a single Cu adatom at a close-packed step, with Mn in every second site of its edge, of Cu(100)
functional: transition-state theory on r²SCAN+rVV10 with PBEsol's prefactor
remark: this method missed its lab check on barriers; the added element's arrangement is assumed; the prefactor is assumed, and may be tenfold off
push-out rate per path for descending the step at 25 °C: 87000 s⁻¹
push-out rate per path for descending the step at 100 °C: 3e+06 s⁻¹
push-out rate per path for descending the step at 250 °C: 1.7e+08 s⁻¹
push-out rate per path for descending the step at 400 °C: 1.5e+09 s⁻¹